Simulation summary

SrMg2Rh (space group #160) by SevenNet-l3i5 (machine-learned potential) -> lowest optical phonon at the zone centre (negative if imaginary) 78.91 cm⁻¹
Mg5S4Te (space group I-4m2), +1% biaxial strain in the (001) plane by r²SCAN+D3(BJ)-ATM -> lowest optical phonon at the zone centre (negative if imaginary) 54.94 cm⁻¹, mean electronic relative permittivity 4.095, long-wavelength refractive index (mean over directions) 2.024, birefringence (extraordinary less ordinary index) -0.005
AuMg4 (space group I4/mmm) by optB88-vdW -> lowest optical phonon at the zone centre (negative if imaginary) 84.43 cm⁻¹
Li5PS (space group #123), +1.6% uniaxial strain along [001] by r²SCAN+D3(BJ)-ATM -> lowest optical phonon at the zone centre (negative if imaginary) 175.2 cm⁻¹, mean electronic relative permittivity 5.189, long-wavelength refractive index (mean over directions) 2.278, birefringence (extraordinary less ordinary index) -0.007
Ag2CdGeSe3Te (space group #8), -0.8% biaxial strain in the (010) plane by GGA-PBEsol -> lowest optical phonon at the zone centre (negative if imaginary) 22.88 cm⁻¹
Ga3PN2 (space group #36) by r²SCAN -> lowest optical phonon at the zone centre (negative if imaginary) 115.4 cm⁻¹
tungsten (W) (space group #223) by GFN1-xTB (tight binding) -> lowest optical phonon at the zone centre (negative if imaginary) 45.22 cm⁻¹
CdZn3S2Te2 (space group #6) by GGA-PBEsol -> lowest optical phonon at the zone centre (negative if imaginary) 41.62 cm⁻¹
NiGaO3 (space group #194), -1% biaxial strain in the (11-20) plane by GGA-PBEsol -> lowest optical phonon at the zone centre (negative if imaginary) 88.77 cm⁻¹
Cu2PbTe3 (space group Imm2) by r²SCAN -> lowest optical phonon at the zone centre (negative if imaginary) 36.75 cm⁻¹
CdGaAsSe (space group R3m) by r²SCAN -> lowest optical phonon at the zone centre (negative if imaginary) 45.57 cm⁻¹
CsMgP (space group #129) by GGA-PBEsol -> lowest optical phonon at the zone centre (negative if imaginary) 59.76 cm⁻¹, mean lattice thermal conductivity at 300 K 3.038 W/(m K), lattice thermal conductivity across the c axis at 300 K 4.051 W/(m K), mean lattice thermal conductivity at 300 K with a single isotope of each element 3.067 W/(m K)